CsClF (#139) was studied in PBEsol, where its electron band mass equals 2.07 mₑ.

Within rev-vdW-DF2, Ge₂ZrF₈ (#12) (+1% uniaxial strain along [010]) (remark: doubtful) is found to have an electron band mass of 1.37 mₑ.

Within LAK, Al₃Ga₄As₇ (#146) (at 6 GPa) (remark: doubtful: the result may owe much to the strain of another method's geometry) is found to have an electron band mass of 0.37 mₑ.

C16H12O2 (P21) was studied in r2SCAN+D3(BJ)-ATM (remark: doubtful), where its electron band mass equals 4.57 mₑ.